Σ13 (320)[001] symmetric tilt grain boundary in bcc Mo
functional: DFT-r2SCAN
remark: this method missed its lab check
γGB: 1.925 J m⁻²
area-normalized excess volume: 0.20 Å

ZnRhLa (space group Pnma, orthorhombic), after r2SCAN structural relaxation, unit cell with b < a < c
functional: r2SCAN + SOC + Boltzmann transport with a constant mean free path
remark: the same calculation in r2SCAN missed its lab check; a component's sign depends on the scattering that is assumed; so anisotropic that a polycrystal's value can lie far from the mean
ordinary Hall effect (OHE) coefficient in a weak a-axis magnetic field at 295 K (negative for electrons): -7.61 ×10⁻¹⁰ m³/C
low-field ordinary Hall constant at 295 K for a field applied along the b direction (positive if hole-like): -1.79 ×10⁻¹⁰ m³/C
ordinary Hall resistivity per unit field ρH/B at 295 K for weak B along c (negative for electron-like conduction): -0.411 ×10⁻¹⁰ m³/C
orientationally averaged weak-field ordinary Hall coefficient at 295 K: -3.27 ×10⁻¹⁰ m³/C

c-[C(C(CH)(CH2))CCHC(CH3)CHCH]* → c-[C(C(CH)(CH2))CCHC(CH2)CHCH]* + H* on Ru(10-15)
functional: optB88-vdW//rev-vdW-DF2
remark: the same calculation in rev-vdW-DF2 missed its lab check
Ea from the adsorbed reactant: 0.72 eV

adsorbed I atoms on γ-TiAl(110) with Al termination, simulation cell of 1.37 nm² in the surface plane
functional: optB88-vdW//rev-vdW-DF2
remark: not checked against measurements
E_form per adsorbate (mean, 0.7 nm⁻², I2(g) reference): -1.50 eV
E_form per adsorbate (mean, 2.2 nm⁻², I2(g) reference): -1.51 eV
E_form per adsorbate (mean, 3.7 nm⁻², I2(g) reference): -1.52 eV